{"compound": "Fe3Sn", "space_group": "I4/mmm, no. 139", "method": "DFT (r2SCAN)", "sizes of spin moments (with spin-orbit coupling, Fe) [μB]": 2.77, "net spin moment (with spin-orbit coupling) [μB per formula unit]": 7.89}
{"compound": "Cs4KPu3Cl12", "space_group": "Im-3m, no. 229", "method": "r2SCAN+U", "sizes of spin moments (with spin-orbit coupling, Pu) [μB]": 5.03, "net spin moment (with spin-orbit coupling) [μB per formula unit]": 16.59}
{"compound": "VWPd6", "space_group": "P-6m2, no. 187", "method": "DFT (r2SCAN)", "sizes of spin moments (with spin-orbit coupling, V) [μB]": 1.81, "sizes of spin moments (with spin-orbit coupling, W) [μB]": 0.28, "net spin moment (with spin-orbit coupling) [μB per formula unit]": 1.42}
{"compound": "Y2NiIr3Ge4", "space_group": "P-4m2, no. 115", "method": "DFT (r2SCAN)", "sizes of spin moments (with spin-orbit coupling, Ni) [μB]": 0.39, "net spin moment (with spin-orbit coupling) [μB per formula unit]": 0.52}
{"compound": "MnAg4Au5", "space_group": "P4/mmm, no. 123", "method": "DFT (r2SCAN)", "sizes of spin moments (with spin-orbit coupling, Mn) [μB]": 4.27}
{"compound": "Cs3Ag2PuCl8", "space_group": "C2/m, no. 12", "method": "r2SCAN+rVV10", "sizes of spin moments (with spin-orbit coupling, Pu) [μB]": 4.52, "net spin moment (with spin-orbit coupling) [μB per formula unit]": 4.85}
{"compound": "Co2NiPt", "space_group": "I-4m2, no. 119", "method": "DFT (r2SCAN)", "sizes of spin moments (with spin-orbit coupling, Co) [μB]": 2.07, "sizes of spin moments (with spin-orbit coupling, Ni) [μB]": 0.82, "sizes of spin moments (with spin-orbit coupling, Pt) [μB]": 0.40, "net spin moment (with spin-orbit coupling) [μB per formula unit]": 5.03}
{"compound": "Ce2NpTaN6", "space_group": "P21/c", "method": "DFT (r2SCAN)", "sizes of spin moments (with spin-orbit coupling, Ce) [μB]": 0.43, "sizes of spin moments (with spin-orbit coupling, Np) [μB]": 1.03, "net spin moment (with spin-orbit coupling) [μB per formula unit]": 1.91}
{"compound": "Zr2Fe3Sn", "space_group": "P6_3/mmc, no. 194", "method": "DFT (r2SCAN)", "sizes of spin moments (with spin-orbit coupling, Zr) [μB]": 0.72, "sizes of spin moments (with spin-orbit coupling, Fe) [μB]": 2.48, "net spin moment (with spin-orbit coupling) [μB per formula unit]": 4.75}
{"compound": "Li3ScNp2Se6", "space_group": "C2/m, no. 12", "method": "DFT (r2SCAN)", "sizes of spin moments (with spin-orbit coupling, Np) [μB]": 3.57, "net spin moment (with spin-orbit coupling) [μB per formula unit]": 7.76}
{"compound": "CuHgMn2O6", "space_group": "C2/m, no. 12", "method": "r2SCAN+U", "sizes of spin moments (with spin-orbit coupling, Cu) [μB]": 0.66, "sizes of spin moments (with spin-orbit coupling, Mn) [μB]": 2.59}
{"compound": "MgPu2I6", "space_group": "C2/m", "method": "r2SCAN+rVV10", "sizes of spin moments (with spin-orbit coupling, Pu) [μB]": 5.20, "net spin moment (with spin-orbit coupling) [μB per formula unit]": 11.74}
{"compound": "HgPuCl6", "space_group": "C2/m, no. 12", "method": "r2SCAN+rVV10", "sizes of spin moments (with spin-orbit coupling, Pu) [μB]": 3.67, "net spin moment (with spin-orbit coupling) [μB per formula unit]": 3.85}
{"compound": "TiCo4Sn", "space_group": "F-43m, no. 216", "method": "DFT (r2SCAN)", "sizes of spin moments (with spin-orbit coupling, Ti) [μB]": 0.74, "sizes of spin moments (with spin-orbit coupling, Co) [μB]": 1.81, "net spin moment (with spin-orbit coupling) [μB per formula unit]": 6.03}
{"compound": "Ce3Pd6Sb5", "space_group": "Pmmn, no. 59", "method": "DFT (r2SCAN)", "sizes of spin moments (with spin-orbit coupling, Ce) [μB]": 0.96}
{"compound": "Ba2AcUO6", "space_group": "P2_1/c, no. 14", "method": "r2SCAN+U", "sizes of spin moments (with spin-orbit coupling, U) [μB]": 0.84, "net spin moment (with spin-orbit coupling) [μB per formula unit]": 0.95}
{"compound": "Cs2AcPuO6", "space_group": "Fm-3m", "method": "DFT (r2SCAN)", "sizes of spin moments (with spin-orbit coupling, Pu) [μB]": 1.11}
{"compound": "CaLaMnSnO6", "space_group": "P1, no. 1", "method": "r2SCAN+U", "sizes of spin moments (with spin-orbit coupling, Mn) [μB]": 3.35, "net spin moment (with spin-orbit coupling) [μB per formula unit]": 4.00}
{"compound": "CoIrAl2", "space_group": "Fm-3m", "method": "DFT (r2SCAN)", "sizes of spin moments (with spin-orbit coupling, Co) [μB]": 0.90}
{"compound": "LaUS3", "space_group": "Pnma, no. 62", "method": "DFT (r2SCAN)", "sizes of spin moments (with spin-orbit coupling, U) [μB]": 2.29}
{"compound": "Mo2CoIr5", "space_group": "Amm2, no. 38", "method": "DFT (r2SCAN)", "sizes of spin moments (with spin-orbit coupling, Co) [μB]": 1.70}
{"compound": "YbFe2Al10", "space_group": "Cmcm, no. 63", "method": "DFT (r2SCAN)", "sizes of spin moments (with spin-orbit coupling, Fe) [μB]": 1.00}
{"compound": "RbLiPaS3", "space_group": "P2_1/m, no. 11", "method": "r2SCAN+rVV10", "sizes of spin moments (with spin-orbit coupling, Pa) [μB]": 0.81}
{"compound": "Mn4BiSb3", "space_group": "Pmm2, no. 25", "method": "DFT (r2SCAN)", "sizes of spin moments (with spin-orbit coupling, Mn) [μB]": 3.95, "sizes of spin moments (with spin-orbit coupling, Bi) [μB]": 0.16, "sizes of spin moments (with spin-orbit coupling, Sb) [μB]": 0.17, "net spin moment (with spin-orbit coupling) [μB per formula unit]": 15.19}